DFT results

According to mBEEF, the (100) surface of ScGeO (space group P4/nmm) (3.7 Å film) (remark: doubtful: it includes the strain energy of another functional's geometry) has a γ_surf of 0.90 J m-2.
According to MACE-MPA-0 (machine-learned potential), the (10-10) surface of NdPtIn (space group P-62m) (6.5 Å film) has a γ_surf of 1.00 J m-2.
According to r2SCAN+SOC, C₂CsK(010) (space group Pnma) (5.9 Å film) (remark: doubtful: it includes the strain energy of another functional's geometry) has a γ_surf of 0.25 J m-2.
According to PBEsol, Al₃As₂InP₂(010) (space group Cm) (10.0 Å film) has a γ_surf of 0.82 J m-2.
At the PBEsol+U level, CoNaNi₂O₆(100) (space group C2/m) (9.3 Å film) (remark: doubtful: it includes the strain energy of another functional's geometry) shows a γ_surf of 1.54 J m-2.
According to r2SCAN+D3(BJ), AuMgSb(110) (space group F-43m) (11.4 Å film) has a γ_surf of 0.90 J m-2.
At the PBEsol level, the (11-20) surface of InGaPSb (space group P3m1) (8.4 Å film) shows a γ_surf of 0.25 J m-2.
At the PBEsol level, As₂BaLi₂(100) (space group I4/mmm) (9.0 Å film) shows a γ_surf of 0.84 J m-2.